First-principles data

| formula | space group | case | functional | remark | result |
|---|---|---|---|---|---|
| H-covered GaN(0001) | - | reaction GaCl(g) + H* → GaHCl* (insertion in a surface bond) at a surface Ga atom, H on three top atoms in four, 1.05 nm² cell | RPBE//r2SCAN+rVV10 | not checked against measurements | adsorption energy of the reactant before it reacts (negative values mean binding) -0.88 eV; E_rxn (product vs. separated reactants) -0.68 eV |
| amorphous oxide with a metal composition of In:Ga:Zn = 1:2:1 | - | O atom (bonded to 2 Ga and 1 Zn; 3.37 Å from the defect) at an O vacancy holding one H (charge +1; as H on metal; the missing O was bonded to 1 In and 2 Ga; nearest metals Ga at 1.9 Å, In at 2.0 Å, Ga at 2.9 Å, In at 3.1 Å and Zn at 3.3 Å) | LAK on r2SCAN geometries | such values missed their lab check; a learned potential made the glass; includes a lasting rearrangement of the glass | nuclear quadrupole coupling constant C_Q of ¹⁷O 5.01 MHz |
| zinc-blende GeSi | F-43m | Bi-on-Si substitution, ordered cell, defect charge +1, defect density 1e20 cm⁻³, scattering by free carriers not included | HSE06 (partly with r2SCAN force constants) + T-matrix and Boltzmann transport | the same calculation in r2SCAN missed its lab check on dopants that give free carriers; from a small supercell, whose images affect the defect strongly; the real, disordered material conducts heat much less well | avg. phonon-defect relaxation rate 1/τ_def (f = 0.5 THz) 0.069 ns⁻¹; avg. phonon-defect relaxation rate 1/τ_def (f = 1 THz) 1.9 ns⁻¹; avg. phonon-defect relaxation rate 1/τ_def (f = 1.5 THz) 50 ns⁻¹; avg. phonon-defect relaxation rate 1/τ_def (f = 2 THz) 210 ns⁻¹; avg. phonon-defect relaxation rate 1/τ_def (f = 3 THz) 52 ns⁻¹; avg. phonon-defect relaxation rate 1/τ_def (f = 4 THz) 50 ns⁻¹ |
| gas-phase dissociative electron attachment e⁻ + MoCpCl(CO) → MoCl(CO)⁻ + Cp | - | - | B2GP-PLYP-D3(BJ)//ωB97X-D3(BJ) | not checked against measurements | thermochemical threshold at 0 K 2.80 eV |
| 3C-SiC | F-43m | Ta-on-Si substitution, charge state +1, free-carrier scattering neglected | PBEsol (partly with r2SCAN force constants) + T-matrix and Boltzmann transport | the same calculation in r2SCAN missed its lab check on dopants that give free carriers; the defect's scattering is probably a little low; from a small supercell, whose images affect the defect strongly | κ_lat(300 K) at a defect concentration of 1×10¹⁷ cm⁻³ 476 W/(m K); 300 K lattice thermal conductivity at a defect density of 1E18 cm-3 438 W/(m K); lattice thermal conductivity at 300 K for a defect concentration of 1 × 10¹⁹ cm⁻³ 332 W/(m K); lattice thermal conductivity (LTC) with 1 × 10^20 defects/cm^3 at T = 300 K 153 W/(m K) |
| amorphous oxide of Ga and Zn in the atomic ratio 1:1 | - | Ga atom (bonded to 4 O; 3.86 Å from the defect) at an O vacancy holding two H (charge +2; as one H on metal and a hydroxyl; the missing O was bonded to 2 Ga and 1 Zn; nearest metals Ga at 1.7 Å, Ga at 2.1 Å, Zn at 2.2 Å, Zn at 3.3 Å and Zn at 3.5 Å) | DFT-r2SCAN | such values missed their lab check; a learned potential made the glass; the sign means little, as η is near 1 | ⁷¹Ga NMR quadrupolar coupling parameter C_Q -14.1 MHz; electric-field-gradient (EFG) asymmetry η 0.99 |
| baddeleyite-type HfO2 | - | Mo at an interstitial site, total spin moment of 1 μB in the +3 charge state and 2 μB in the +2 charge state, with a metastable structure in the +3 charge state | DFT-r2SCAN | such values missed their lab check | spectral width of the emission at T = 0 K (e⁻ capture, initial q = +3) 0.51 eV |
| zinc-blende GaP | F-43m | interstitial O, charge -2, no free-carrier scattering, 1e20 defects/cm³ | PBEsol (partly with r2SCAN force constants) + T-matrix and Boltzmann transport | the same calculation in r2SCAN missed its lab check on dopants that give free carriers; the defect's scattering is probably a little low | lattice thermal conductivity κ_L at 200 K 53.2 W/(m K); lattice thermal conductivity κ_L at 400 K 29.4 W/(m K); lattice thermal conductivity κ_L at 600 K 20.9 W/(m K) |
| C interstitial at the asymmetric 64° (8 -9 1 12)/(3 2 -5 -18) grain boundary in hcp Ru | - | MLIP stability rank 2/106 (rank 1 most stable), solute coverage 0.8 atoms/nm² | PBEsol + Landauer transport | the same calculation in r2SCAN missed its lab check on pure metals' clean boundaries | Δγ_GB (specific resistance change from the clean GB) 0.020 fΩ m²; area-specific resistance 0.712 fΩ m²; R̄ (incident from (8 -9 1 12) grain) 54.1 %; R̄ (incident from (3 2 -5 -18) grain) 55.9 %; G/A (Landauer) 0.7727 ×10¹⁵ S/m² |
| a-Al2O3 slab with 7.2 surface OH per nm² | - | reaction O-H* + Mo(MeCp)(CO)2(NO) → O-Mo(CO)2(NO)* + MeCpH (Mo(MeCp)(CO)2(NO) = dicarbonyl(methylcyclopentadienyl)(nitrosyl)molybdenum), simulation cell cross-section 1.11 nm² | rev-vdW-DF2//r2SCAN+rVV10 | not checked against measurements; one patch of a glass that a learned potential made; the slab has a lower form | adsorbed-product state energy with respect to the isolated reactants 0.05 eV; reaction energy between isolated reactants and isolated products 0.73 eV; overall energy change from isolated reactants to isolated products (with annealing of the surface) 0.52 eV; desorption energy of the gaseous by-product 0.68 eV |
| β-Ga2O3 (C2/m) with Sn on 8.33% of the Ga sites (3.2×10²¹ cm⁻³) | - | periodic array of neutral dopants, site beside 6 O, at the undoped r2SCAN lattice, site symmetry m | DFT-r2SCAN | not checked against measurements | spin–orbit coupling (SOC) contribution to the Fermi level position above the conduction band bottom for rigid-band filling of the pure host to the same electron density 0.000 eV |
| SiH4 adsorbed on Ni(111) | - | - | optB88-vdW//rev-vdW-DF2 | the same calculation in rev-vdW-DF2 missed its lab check on binding energies; some starts fell apart, so it may be short-lived | Gibbs free energy change on adsorption (harmonic) at 200 °C and 10 Pa -0.63 eV; Gibbs free energy change on adsorption (harmonic) at 300 °C and 10 Pa -0.42 eV; Gibbs free energy change on adsorption (harmonic) at 400 °C and 10 Pa -0.22 eV |
| the reaction Al(CH3)3Cl* + RhCl2* → Al(CH3)2Cl* + Rh(CH3)Cl2* on Rh(111) | - | - | harmonic transition-state theory on optB88-vdW//rev-vdW-DF2 | the same calculation in rev-vdW-DF2 missed its lab check on barriers; a pose with a barely broken bond is lower; only an estimate, as no saddle converged; further bonds break past the saddle | log10 of the forward rate constant in s⁻¹ at 200 °C, per site at unit coverages 10.6; log10 of the forward rate constant in s⁻¹ at 300 °C, per site at unit coverages 10.9; log10 of the forward rate constant in s⁻¹ at 400 °C, per site at unit coverages 11.0 |
| a free-standing (100) film of 6 cation layers cut from brookite (Pbca) TiO2 | - | indexed on a 9.2 × 5.4 × 5.1 Å cell, bare | r2SCAN+rVV10 | not checked against measurements | average surface M–O_2c bond length 1.83 angstrom; mean Bader charge q_B of μ_2-O at the surface -1.06 e; average surface M–O_3c bond length 1.95 angstrom; mean Bader charge q_B of μ_3-O at the surface -1.17 e |
| S-doped β-Ga2O3 (C2/m, 5.56% of O sites substituted, 3.2×10²¹ cm⁻³) | - | periodic array of neutral dopants, site beside 3 Ga (1 of them tetrahedral), at the undoped r2SCAN lattice, no spin-orbit coupling | LAK on r2SCAN geometries | not checked against measurements | doped-to-undoped conduction band velocity ratio at the filling level for one electron per dopant, corrected for supercell band folding 0.98; conduction-band unfolding weight at the nominal Fermi energy for one electron per impurity 91 %; S-projected weight of the conduction band at the E_F expected for one electron per dopant 2.9 %; CB weight on replaced host atom (undoped, at E_F for n = N_dopant) 3.2 % |
| Al(111) + 3.6 Br nm⁻² (terrace) | - | etch step *AlBr + *Br → AlBr2(g) (the Al is an adatom, and takes Br from the terrace), 1.10 nm^2 surface supercell | rev-vdW-DF2//r2SCAN+rVV10 | not checked against measurements; another form of the site takes a further ligand with no barrier; the open-shell product is less sure | ΔE_rxn (to separated products) 1.88 eV |
| Mo(110), with half a layer of O in threefold hollows (2×1) | - | Cl atom (in AlCl2; bonded to Al; Cl-Al 2.12 Å) of reacted AlCl3 (split into AlCl2 (on O) and Cl (on Mo)), coverage 0.89 per nm² | r2SCAN on r2SCAN+rVV10 geometries | other products may be lower | ground-state Bader charge of Cl -0.79 e; final-state Bader charge of Cl, including the core-hole charge -0.03 e; core-hole-induced increase in the adsorbate's Bader electron count (overestimates CT) 0.27 |
| the gas-phase dissociative ionization e⁻ + Hf(NMe2)2(OEt) → Hf(NMe2)2⁺ + OEt + 2 e⁻ | - | - | r2SCAN-D4//ωB97X-D3(BJ) | not checked against measurements; a structure keeps a stray imaginary mode | thermochemical threshold at 0 K 10.56 eV |
| gas-phase dissociation Me2SO2 → CH3SO2CH2 + H | - | parent molecule: dimethyl sulfone | r2SCAN-D4//ωB97X-D3(BJ) | not checked against measurements | ΔE_diss(0 K) 4.21 eV |
| free-standing ZrO2 slab (parent phase: tetragonal P42/nmc, orientation: (112), cation layers: 8) | - | indexed to lattice parameters 3.6, 3.6 and 5.2 Å, both faces N-substituted, each with 1 × (2 N for 3 O) per 37 Å² cell | r2SCAN+rVV10 | not checked against measurements; it may have no barrier to the lower form; only metastable; the k-mesh can miss a band edge | higher of the two faces' vacuum levels minus the valence band edge energy 5.44 eV; ionization energy of the surface with the lower vacuum level 5.26 eV; EA (higher-vacuum-level surface) 1.78 eV; electron affinity of the surface with the lower vacuum level 1.60 eV; theoretical band gap (counting any surface states) 3.66 eV |
| gaseous TeMe | - | name: methyltellurium | binary-encounter-Bethe (BEB) theory on Hartree-Fock orbitals with an ωB97M-V threshold | not checked against measurements | total electron-impact ionization cross section at 10 eV 0.574 Å²; total electron-impact ionization cross section at 12 eV 1.48 Å²; total electron-impact ionization cross section at 15 eV 2.85 Å²; total electron-impact ionization cross section at 20 eV 4.78 Å²; total electron-impact ionization cross section at 30 eV 7.13 Å²; total electron-impact ionization cross section at 50 eV 8.47 Å² |
| As-doped 2H-WS2 (P63/mmc) with 2.08% of S sites substituted (7.7×10²⁰ cm⁻³) | - | bulk layered material, ordered neutral dopants, lattice constants fixed at pristine r2SCAN+rVV10 values, SOC neglected | r2SCAN on r2SCAN+rVV10 geometries | the same calculation in HSE06 missed its lab check | theoretical change in E_g with doping (host-like valence edge to host-like conduction edge) -0.058 eV |
| gas-phase reaction MoCl5Br → MoCl5 + Br | - | - | a collision-limit estimate on CCSD(T)//PBE0-D3(BJ) | not checked against measurements | log10 of the upper-bound first-order rate constant (s⁻¹) in the high-pressure limit at 200 °C 10.8; log10 of the upper-bound first-order rate constant (s⁻¹) in the high-pressure limit at 300 °C 11.8; log10 of the upper-bound first-order rate constant (s⁻¹) in the high-pressure limit at 400 °C 12.6 |
| a 6-atom Co cluster on monolayer MoSe2 | - | unreacted with the surface | HSE06+D3(BJ)//r2SCAN+rVV10 | the same calculation in r2SCAN+rVV10 missed its lab check; the program warned about an electronic state; the flat form isn't level | energy of the heaped or upright form less the flat-lying form -0.10 eV |
| gaseous As(OMe)3⁺ | - | doublet, cation of: trimethoxyarsine | ωB97X-D3(BJ) | - | As(center)–O(ligand) distance 1.711 angstrom; O–As–O angle 106 degrees |
| bixbyite In2O3 | Ia-3 | complex of a N-on-O substitution and an Al-on-In substitution, minimum-energy configuration at every charge state | DFT-HSE06 | not checked against measurements | relaxation volume of the defect with charge +1, electron chemical potential at the VBM -8.6 Å³; relaxation volume in charge state +1 with the Fermi level at the conduction band minimum -2.7 Å³; minimum dE_f/dε over defect orientations for biaxial tensile strain in the (001) plane, q = +1, E_F at the VBM 45 meV/%; upper bound over defect orientations of the formation energy change per unit tensile biaxial strain in the (001) plane, charge +1, Fermi level at VBM 171 meV/%; strain derivative of the defect formation energy for uniaxial stress along [110] (tensile strain positive), charge state +1, E_F at the VBM, minimum over defect orientations -6 meV/%; max. dE_f/dε over orientations (uniaxial stress ∥ [110], tensile ε > 0, q = +1, E_F = E_VBM) 94 meV/% |
| gas-phase dissociative electron attachment e⁻ + MoCl4(NMe2) → MoCl3(NMe2) + Cl⁻ | - | - | r2SCAN-D4//ωB97X-D3(BJ) | not checked against measurements | thermochemical threshold at 0 K -0.99 eV |
| surface obtained by adsorbing 3.1 HCl per nm² on the bare (111) face of bixbyite-structured Y2O3 | - | 1.94 nm^2 surface supercell | r2SCAN+rVV10 | a rebuilt layer, which a real surface needn't reach; from a provisional projection | mean H-O ICOHP for added hydrogen bonded to 1 O -9.35 eV; average covalent bond order ICOBI between H and O for newly added H bonded to 1 O 0.82 |
| Na–Cr pair (neutral atoms, isolated) | - | lowest state found, impact parameter b = 0, vs. E_cm | scalar-relativistic ωB97M-V | not checked against measurements | closest-approach distance at 1 eV 1.936 angstrom; closest-approach distance at 3 eV 1.713 angstrom; closest-approach distance at 10 eV 1.413 angstrom; closest-approach distance at 30 eV 1.151 angstrom; closest-approach distance at 100 eV 0.864 angstrom; closest-approach distance at 300 eV 0.609 angstrom |
| amorphous SiO2 | - | reaction Si-O + HBr → Si-Br + H-O of one molecule with one Si-O bond, at one 1.62 Å bond picked as typical, with the attacked Si bonded to 4 O, and the leaving O to 2 Si at an angle of 128° to the bond | r2SCAN+rVV10 | barely checked against measurements; a learned potential made the glass; probably about 0.2 eV too low, to judge by coupled cluster on molecules | TS energy (relative to the isolated molecule and bare glass) 1.57 eV; barrier to reaction from the molecule's energetically most favourable state beside the bond 0.95 eV |
| aqueous [ZrBr(OH)3(H2O)2] | - | distorted octahedral, singlet | ωB97M-V/SMD//B3LYP-D4 with no outer waters | - | IAO charge on Zr 1.60 e; bromine ligand partial charge from intrinsic atomic orbital analysis -0.61 e; average OH ligand charge (IAO) -0.44 e; average intrinsic atomic orbital (IAO) charge per coordinated water molecule 0.16 e; intrinsic atomic orbital (IAO) charge of the most positive hydrogen 0.439 e |
| amorphous oxide with a metal composition of In:Ga:Zn = 5:1:3 | - | O atom (bonded to 3 In and 1 Ga; to 2 In and 1 Ga without the defect; 2.68 Å from the defect) at an O vacancy (charge 0; the missing O was bonded to 2 In and 1 Zn; nearest metals In at 1.4 Å, In at 2.1 Å, Zn at 2.2 Å, In at 3.2 Å and Zn at 3.3 Å) | HSE06 on r2SCAN geometries | such values missed their lab check; a learned potential made the glass | nuclear quadrupole coupling constant C_Q of ¹⁷O -3.39 MHz |